First-principles data

LaYBi (space group P4/nmm), neutral point defect Vac_La, supercell of 24 atoms by vdW-DF3-opt1 -> density of electronic states g(E) within roughly 0.4 eV on either side of the Fermi level 1.180 states/eV per atom
WPd₁₂ (space group Im-3), point defect Co_Pd, substituted fraction x = 1/24 by DFT (PBEsol) -> density of electronic states g(E) within roughly 0.4 eV on either side of the Fermi level 1.067 states/eV per atom, spin polarisation near the Fermi level -10.88 %, net μ_spin per cell 2.641 μB, largest atomic spin magnetic moment 1.955 μB
Hf2Fe3Sn (space group P63/mmc), neutral Sn vacancy, 36-atom cell by MS-PBEl -> density of electronic states g(E) within roughly 0.4 eV on either side of the Fermi level 0.647 states/eV per atom, spin polarisation near the Fermi level -21.28 %, net μ_spin per cell 27.05 μB, largest atomic spin magnetic moment 2.154 μB
Al4Zr2C5 (space group R-3m), Bi substituting for Al (site 1 of 2), 1 in 12 by DFT (PBEsol) -> density of electronic states g(E) within roughly 0.4 eV on either side of the Fermi level 0.087 states/eV per atom
BaInO₃ (space group Pm-3m), point defect Al_In, substituted fraction x = 1/7 by DFT (PBEsol) -> density of electronic states g(E) within roughly 0.4 eV on either side of the Fermi level 0.873 states/eV per atom
Sr3PtIn3Sn2 (space group P31m), neutral In vacancy, 27-atom cell by DFT (PBEsol) -> density of electronic states g(E) within roughly 0.4 eV on either side of the Fermi level 0.499 states/eV per atom
Ti₃TaAl₂C₂ (space group P3m1), point defect B_C (next to 6 Ti), B doping level: 12.5% by DFT (PBEsol) -> density of electronic states g(E) within roughly 0.4 eV on either side of the Fermi level 0.404 states/eV per atom
MgPt8 (space group I4/mmm), Ag substituting for Pt (next to 1 Mg and 11 Pt), 1 in 24 by r2SCAN meta-GGA -> density of electronic states g(E) within roughly 0.4 eV on either side of the Fermi level 0.930 states/eV per atom